Computed values

Crystal & Symmetry & System & Theory & Remark & Result \\
\hline
Rh(111) with no preadsorbed species & - & band of the Mo-O stretch of O bonded to Mo (one mode per cell) at the reacting site after the step MoO2Cl* → MoO2* + Cl* (earlier: MoO2Cl2 dissociates at its bond to Cl), simulation cell of 1.0 nm² & r2SCAN+rVV10 & such values missed their lab check in r2SCAN+rVV10; the product may have lower forms & harmonic wavenumber 972 cm-1 \\
zinc-blende SiGe & F-43m & B on Ge's site next to interstitial O, an ordered alloy, charge -1, Cs symmetry, local vibrational mode: the 3rd highest of 11, an asymmetric Si-B-Si stretch & r2SCAN & - & harmonic wavenumber 599 cm-1; vibrational wavenumber in the harmonic approximation using a cell with 64 sites and a single k point 605 cm-1; mode wavenumber in the harmonic approximation (defect B as B-10 rather than B-11) 623 cm-1 \\
sulfur vacancy with an added nitrogen atom near the interface of amorphous Al2O3 deposited on monolayer MoS2 & - & within 1L MoS2, 1.5 Å away from interface no. 1 & HISS & one site in one model; shallow levels aren't counted & thermodynamically stable charge state for a Fermi energy at the VBM of single-layer MoS2 1 e; most stable charge state for EF at the CBM of single-layer MoS2 -1 e \\
gaseous MnH & - & name: manganese monohydride & PBE0-D3(BJ)//ωB97X-D3(BJ) & a ground state's spin is unsure & adiabatic electron affinity 0.69 eV \\
bare (111)-oriented palladium surface & - & O atom (bonded to Ru) of intact adsorbed RuO4, coverage 0.95 × 10¹⁴ cm⁻² & r2SCAN on r2SCAN+rVV10 geometries & - & ground-state partial charge on O from Bader analysis -0.60 e \\
free-standing Hf0.5Zr0.5O2 slab (parent phase: tetragonal P42/nmc, orientation: (101), cation layers: 6) & - & Miller indices for a 3.6 × 3.6 × 5.2 Å cell, alternating Hf and Zr planes, unpassivated, 2 Ga_Hf + 1 V_O per 45 Å² cell, dopants in the surface cation layer & LDA on r2SCAN+rVV10 geometries & not checked against measurements; the doped film is only metastable & solution energy per Ga from beta-Ga2O3, precipitating monoclinic HfO2 0.324 eV per Ga; dopant-induced shift in the vacuum-level step ΔE_vac (dopant side minus far side) 0.01 eV \\
amorphous In-Ga-Zn oxide (In:Ga:Zn = 2:1:3) & - & O atom (bonded to 3 In and 1 Ga at 1.87 to 2.23 Å), defect-free, quenched sample 3 & r2SCAN with semicore states & such values missed their lab check; a learned potential made the glass & C_Q(¹⁷O) 3.54 MHz \\
wurtzite AlN & P63mc & Tc on Al's site, charge +1, spin 1/2, about Cs symmetry, nucleus: N with 1 Tc at 1.90 Å and 3 Al at 1.92 to 1.95 Å, 1.9 Å from the atom with the most spin & HSE06 & - & smallest-magnitude principal value of the ¹⁴N hyperfine tensor -4.59 MHz; ¹⁴N A-tensor eigenvalue of intermediate magnitude -5.64 MHz; principal ¹⁴N hyperfine coupling constant of largest magnitude 6.95 MHz; core contribution to A_iso(¹⁴N) -3.00 MHz \\
a regular Si atom (as a self-trapping site) near the interface of amorphous HfO2 on amorphous SiO2 & - & 2.2 Å into the amorphous SiO2 from interface 1, at a site bonded to 4 O & HSE06 & one site in one model; a metastable level; this method missed its lab check & vertical charge transition level above the VBM of amorphous HfO2 (charge -2 → -1) 3.67 eV; reorganisation energy released in charge state -1 after vertical charge transition from -2 1.63 eV; ΔQ (-1/-2) 4.0 amu^½ Å \\
ordered Hf0.5Zr0.5O2 & Pc, no. 7 & vacancy-Sc pair (V_O–Sc_Hf), O site, CN = 2 Hf + 2 Zr, ⟨d⟩ = 2.19 Å, M = 1 μB (q = 0) and 0 μB (q = -1), metastable geometry for q = 0 & HISS + one-dimensional multiphonon theory with HSE06 coupling & such values missed their lab check badly, and real capture can be far faster & direct NMP electron capture cross section, 300 K, charge state 0 1.3e-17 cm² \\
YF3(s) & Pnma & etch reaction YF3(s) + 2 PMe3(g) → YF3(PMe3)2(g) & rev-vdW-DF2//r2SCAN+rVV10 & only r2SCAN+rVV10 has a lab check's verdict & energy of the overall reaction per atom removed 2.18 eV \\
oxygen vacancy with an added hydrogen atom near the interface of amorphous HfO2 deposited on monolayer WS2 & - & within non-crystalline HfO2, 1.1 Å from interface no. 1 & HISS & one site in one model; the defect moves or rebonds away from this site; a lower structure may be missing; the passivant doesn't stay bonded at the defect; includes a wider rearrangement of the stack; not checked against measurements & E_bind (free H atom reference, >0 = bound), EF = E_VBM of single-layer WS2 4.27 eV; binding energy relative to a free H atom, positive if bound, Fermi level at the gap center of 1L WS2 3.19 eV \\
gaseous Rh(cyclo[C(CHCH3)CHCHCHCH])(CO)2 & - & - & ωB97M-V//ωB97X-D3(BJ) & - & ground-state spin multiplicity (2S+1) 2 \\
rearranged hydroxylated hexagonal La2O3(0001) surface with OH groups, after substitution of Br for 10.0 OH per nm² & - & cell area 1.20 nm² & RPBE//r2SCAN+rVV10 & a rebuilt layer, which a real surface needn't reach & shift of the vacuum level from the unmodified surface, relative to the potential deep in the slab 2.62 eV \\
monoclinic ZrO2 & P21/c & Ge on Zr's site next to Hf on Zr's site, charge -2, atom: Ge with 3 O at 1.94 to 2.03 Å, part of the defect & PBEsol ΔSCF on r2SCAN geometries & such values missed their lab check & Ge 2p BE shift referenced to the germanium-on-zirconium defect with charge 0 -1.98 eV \\
Nb in place of one Ni atom 4.2 Å below the Al/Ni-terminated NiAl(110) surface & - & - & rev-vdW-DF2 & - & height of Nb relative to the top atomic plane of the clean surface -4.06 Å; Nb offset from the lattice site 0.10 Å; distance from the niobium atom to its nearest aluminum neighbor 2.60 Å; distance from the niobium atom to its nearest nickel neighbor 2.84 Å; Bader charge of the niobium atom -0.96 e; Δr_max (host atoms) 0.23 Å \\
amorphous In-Ga-Zn-O (In:Ga:Zn = 3:1:2) & - & In atom (bonded to 6 O; 2.93 Å from the defect) at interstitial H (charge +1; as a hydroxyl; nearest metals Ga at 2.3 Å, In at 2.7 Å, In at 2.7 Å, In at 2.9 Å and In at 2.9 Å) & LAK on r2SCAN geometries & such values missed their lab check, which had only other elements; a learned potential made the glass; includes a lasting rearrangement of the glass & ¹¹⁵In C_Q -201 MHz \\
hydroxylated α-Al2O3(0001), with 15.3 bridging OH per nm² & - & Cl atom (in Cl4Si2; bonded to Si; accepting an H bond from O; one of 3 alike) of the adsorbed product of the step O-H* + O-Si(SiCl3)Cl2* → (O)2Si(SiCl3)Cl* + HCl (earlier: Si2Cl6 binds at O-H and loses Cl as HCl; SiCl3 = trichlorosilyl), coverage 0.73 per nm² & r2SCAN ΔSCF on r2SCAN+rVV10 geometries & its lab check passed, but had no case like this; the product may have lower forms & EB(Cl 2p3/2) (adsorbate-free surface E_vac = 0, calibrated to one experimental line) 204.39 eV \\
diamond cubic Si & Fd-3m & S on Si's site next to S on Si's site, net spin 1 μB at charge +1 and 0 μB at charge 0 & HISS & depends on the cell's size; such values missed their lab check & structural relaxation energy of the q = +1 state from the atomic positions of the q = 0 state 0.01 eV; Huang-Rhys parameter for charge state +1, from the relaxed geometry of charge state 0 0.45; effective vibrational quantum ħΩ at charge +1 along the generalized coordinate Q between charge states +1 and 0 27 meV; structural relaxation energy of the q = 0 state from the atomic positions of the q = +1 state 0.01 eV; Huang-Rhys parameter for charge state 0, from the relaxed geometry of charge state +1 0.43; effective vibrational quantum ħΩ at charge 0 along the generalized coordinate Q between charge states +1 and 0 26 meV \\
Zn2SnO4 (P4122) doped with 3.1×10^21 cm^-3 Al on Zn sites (12.5% substitution) & - & neutral periodic dopants (6 O neighbours), undoped r2SCAN lattice & r2SCAN & not checked against measurements & average linear lattice expansion if the cell were free to relax -0.029 %; Δc/c upon cell relaxation 0.199 %; basal-plane strain upon cell relaxation -0.144 %; linear lattice strain per unit dopant concentration -0.10 Å3; calculated strain-induced band-gap shift (dopant lattice strain only) -0.004 eV \\
amorphous InGaZnO4 with 6.9 OH per nm² & - & band of the O-H stretch of OH bonded to Ga (2 modes per cell) at the reacting site before the step O-H* + O-AlCl2* → (O)2AlCl* + HCl (earlier: AlCl3 monomer binds at O-H and loses Cl as HCl), 1.2 nm² cell & PBEsol & not checked against measurements; one small patch, and a learned potential made the glass; other bonds also changed, which the equation doesn't show; rough, from few k-points & in-plane IR intensity per cell (x + y) 95 km/mol \\
missing oxygen atom near the interface of o-Hf0.5Zr0.5O2(100) on a-SiO2 & - & 1.8 Å into the amorphous SiO2 from interface 1, total charge 0, reaction: Si-Si + HF → Si-F + H-Si & HISS + transition-state theory with a kT/h prefactor & one path at one site in one model; an end point may not be fully relaxed; may include a change elsewhere in the stack; the path dips below its end; the products have a lower arrangement; not checked against measurements & log10 of the reverse-reaction rate per second with zero-point vibrational energy correction, 125 °C -11.9; log10 of the reverse-reaction rate per second with zero-point vibrational energy correction, 400 °C -1.5 \\
a Ga dangling bond (backed by three N) with Mg in place of the Ga near the interface of SiO2 on the polar faces of Al0.25Ga0.75N & - & 0.6 Å into the Al0.25Ga0.75N from interface 1, the metal face, (0001), of Al0.25Ga0.75N against SiO2 & TASK & one site in one model; shallow levels aren't counted & stable charge state q for EF anywhere in the Al0.25Ga0.75N band gap 0.00 e \\
amorphous GaF3 & - & reaction Ga* + 3 F* + HCOOH(g) → Ga vacancy + GaF2(HCOO)(g) + HF(g) at a top Ga atom (originally bonded to 5 F), 1.39 nm² cell & RPBE//r2SCAN+rVV10 & r2SCAN+rVV10 missed its lab check on which materials etch; one site of one small amorphous model & energy of the overall reaction per atom removed 1.43 eV \\
the first transition state in the aqueous cleavage of the Si-H bond of SiH(OH)2-H by OH⁻ & - & 3 further explicit waters, etchant at 1 mol/L, associative path; at this point: Si-O forms & ωB97M-V/SMD//B3LYP-D4 & - & Wiberg bond order (WBO) of the silicon–hydrogen bond to the leaving group 0.84; net atomic charge of the silicon centre from intrinsic atomic orbitals 1.36 e; leaving-hydrogen IAO charge -0.24 e; WBI of the forming Si–O bond 0.17 \\
ZB ZnO containing 16.7% sodium and 16.7% boron (cation basis) & - & fully relaxed, single Zn32Na8B8O48 SQS & r2SCAN & not checked against measurements & relative energy with respect to the wurtzite phase 15.4 meV per formula unit \\
S-doped 3C-SiC (F-43m) with 3.12% of the C sites substituted (1.5×10²¹ cm⁻³) & - & neutral dopants arranged periodically, fixed undoped r2SCAN cell, without spin-orbit interaction & HSE06 on r2SCAN geometries & this method missed its lab check & calculated doped-minus-undoped band gap difference using the host-like band edges -0.133 eV \\
product complex of the gas-phase ligand exchange SiH(N(CH3)2)3 + Zn(C2H5)2 → Si(CH2CH3)(N(CH3)2)3 + ZnH(C2H5) & - & spin-zero state & r2SCAN-D4//ωB97X-D3(BJ) & not checked against measurements & relative enthalpy at 298 K (vs. separated reactants) -77.6 kJ mol⁻¹ \\
cubic BAs & F-43m, no. 216 & C-C pair (C_As–C_As), charge 0, Cs symmetry, local vibrational mode: the 4th highest of 12 found about its light atoms & r2SCAN & the structure may be metastable in r2SCAN; further local modes may be missing; may lie within the host's longitudinal optical band & mode kinetic energy fraction on the defect C with the shorter nearest-neighbor C–B distance 0.55; kinetic energy fraction of the mode localized on the larger contributor of the 2 B neighbors at 1.73 Å from the defect C 0.12; fraction of the mode's kinetic energy on a B atom 1.73 Å from the defect's C atom (smaller fraction of 2 such atoms) 0.11; kinetic energy distribution (KED) fraction for one boron atom 1.59 Å from the defect's carbon 0.10; kinetic energy distribution (KED) fraction for one boron atom 1.81 Å from the defect's carbon 0.04; angle of the eigenvector on the defect's C relative to ⟨110⟩, for the C with the shorter nearest C–B separation 0 degrees \\
interstitial B near the interface of HfO2/SiO2 on Si(001) (model 2) & - & 0.0 Å into the amorphous SiO2 from interface 3, the second interface of SiO2 with HfO2, bonded to 2 O at charge +3, bonded to 2 Hf + 1 O at charge -1, Fermi level at the VBM of Si, against α-rhombohedral B & HSE06 & one site in one model; a lower electronic state wasn't relaxed; a little of the charge lies in the stack's own bands; has a partly filled orbital; not checked against measurements & ΔHf (q = -1) 4.94 eV \\
Ru(0001) with no preadsorbed species & - & band of the antisymmetric W-F stretch of F bonded to Ru and W (one mode per cell) at the reacting site before the step WF4* → WF3* + F* (earlier: WF6 dissociates at its bond to F, then the fragment gives F to the face), simulation cell of 1.0 nm² & PBEsol & such values missed their lab check in r2SCAN+rVV10 & harmonic wavenumber 505 cm-1 \\
Co monomer on Cu(111) with a quarter of the first-layer atoms replaced by W & - & - & r2SCAN+rVV10 & this method missed its lab check on metal adatoms; the adatom is metastable, as it's lower once it enters or rearranges the surface; functionals disagree on its spin; the added element's arrangement is assumed & adsorption energy referenced to the isolated gas-phase atom (negative if bound) -3.693 eV \\